Formula	Symmetry	Case	Functional	Remark	net p-electron spin within the atom's projector augmented-wave sphere [electrons]
bixbyite indium oxide	#206	nearest-neighbor Ga$_{In}$–C$_{O}$ pair, charge +3, spin 1/2, on the In site with 6 O at a mean 2.19 Å, about C1 symmetry, nucleus: O with 4 In at 2.13 to 2.34 Å, 2.13 Å from the atom with the most spin	HSE06 hybrid DFT	probably depends on the cell's size	0.014
cubic yttrium oxide	-	nearest-neighbor V$_{Y}$–V$_{O}$ pair, charge -2, spin 1/2, on the Y site with 6 O at a mean 2.28 Å, about C1 symmetry, nucleus: O with 4 Y at 2.25 to 2.30 Å, 6.26 Å from the atom with the most spin	HSE06 hybrid DFT	-	0.007
HfZrO4	Pc	Ga on Hf's site next to N on O's site, polar orthorhombic phase, Hf and Zr in alternate (001) planes, charge +3, spin 1/2, on the O site with 1 Hf and 2 Zr at a mean 2.11 Å, about C1 symmetry, nucleus: O with 1 N at 1.30 Å, 1 Zr at 2.20 Å and 1 Hf at 2.42 Å, 1.3 Å from the atom with the most spin	HSE06 hybrid DFT	-	0.207
InGaZnO4	P2/m	Rh on Ga's site, Ga and Zn ordered in rows, charge -1, spin 1/2, about Cs symmetry, nucleus: O with 2 Ga at 1.87 to 2.15 Å and 2 Zn at 1.99 Å, 3.67 Å from the atom with the most spin	HSE06 hybrid DFT	-	0.005
C	Fd-3m	Be on C's site next to a vacancy of C, charge -1, spin 1/2, about Cs symmetry, nucleus: Be with 3 C at 1.74 to 1.81 Å, part of the defect, 2.31 Å from the atom with the most spin	HSE06 hybrid DFT	-	-0.027
boron nitride	#216	nearest-neighbor Mg$_{B}$–C$_{B}$ pair, charge -1, spin 1/2, about C1 symmetry, nucleus: N with 1 C at 1.40 Å, 2 B at 1.50 to 1.54 Å and 1 Mg at 1.84 Å, 1.4 Å from the atom with the most spin	HSE06 hybrid DFT	this charge is never the stable one	-0.006
zinc oxide	-	nearest-neighbor V$_{O}$–S$_{O}$ pair, charge +1, spin 1/2, about Cs symmetry, nucleus: O with 4 Zn at 1.93 to 1.99 Å, 3.49 Å from the atom with the most spin, mean of 2 alike	HSE06 hybrid DFT	this charge is never the stable one	0.026
rutile germanium dioxide	-	nearest-neighbor N$_{O}$–N$_{O}$ pair, charge -1, spin 1/2, about C1 symmetry, nucleus: N with 3 Ge at 1.82 to 1.83 Å, part of the defect, 2.7 Å from the atom with the most spin	HSE06 hybrid DFT	-	0.061
α-alumina	-	nearest-neighbor Ga$_{Al}$–Cl$_{O}$ pair, charge 0, spin 1/2, about C1 symmetry, nucleus: O with 3 Al at 1.81 to 1.93 Å, 2.42 Å from the atom with the most spin	HSE06 hybrid DFT	this charge is never the stable one	0.021
m-zirconia	-	nearest-neighbor Ti$_{Zr}$–Hf$_{Zr}$ pair, charge -2, spin 1, about C1 symmetry, nucleus: O with 3 Zr at 2.11 to 2.20 Å and 1 Ti at 2.26 Å, 2.26 Å from the atom with the most spin	HSE06 hybrid DFT	-	0.003
Si2N2O	Cmc21	Ni on Si's site, charge -1, spin 3/2, about C1 symmetry, nucleus: O with 1 Si at 1.59 Å and 1 Ni at 1.78 Å, 1.78 Å from the atom with the most spin	HSE06 hybrid DFT	-	0.160
zirconium silicate	#141	Al$_{Si}$, charge 0, spin 1/2, about Cs symmetry, nucleus: O with 1 Si at 1.63 Å and 2 Zr at 2.13 to 2.31 Å, 2.8 Å from the atom with the most spin, mean of 2 alike	HSE06 hybrid DFT	a lower, rearranged state exists	0.026
wurtzite GaN	P63mc	interstitial Au, charge +2, spin 1/2, about Cs symmetry, nucleus: N with 2 Ga at 1.89 Å and 1 Au at 1.90 Å, with the most spin	HSE06 hybrid DFT	-	0.491
zinc-blende GaAs	F-43m	O on As's site next to Se on As's site, charge +1, spin 1/2, about Cs symmetry, nucleus: O with 3 Ga at 2.01 to 2.02 Å, part of the defect, 2.98 Å from the atom with the most spin	HSE06 hybrid DFT	this charge is never the stable one	0.035
α-quartz silica	-	nearest-neighbor P$_{Si}$–Ga$_{Si}$ pair, charge +1, spin 1/2, about C1 symmetry, nucleus: O with 1 Si at 1.69 Å and 1 Ga at 1.92 Å, with the most spin	HSE06 hybrid DFT	HSE06, which gave the structure, may spread the hole too far	0.656
rutile (titanium dioxide)	-	nearest-neighbor F$_{O}$–Al$_{Ti}$ pair, charge +1, spin 1/2, about C1 symmetry, nucleus: O with 3 Ti at 1.90 to 2.01 Å, 2.79 Å from the atom with the most spin, mean of 2 alike	HSE06 hybrid DFT	-	0.018